Calculations on the aqueous cleavage of the Si-O bond of Si(OH)2-O in the ring Si(OH)2O(SiH2O)3 (a cluster model of SiO2) by water (+3 explicit H2O, pure H2O, associative) with LC-ωPBE-D3(BJ)/SMD//B3LYP-D4 (remark: this method missed its lab check; the change with temperature is unreliable) yield a log10 of the pseudo-first-order Eyring rate constant per bond in s⁻¹ at 80 °C in pure water of -1.2 and a log10 of the pseudo-first-order Eyring rate constant per bond in s⁻¹ at 160 °C in pure water of -0.5.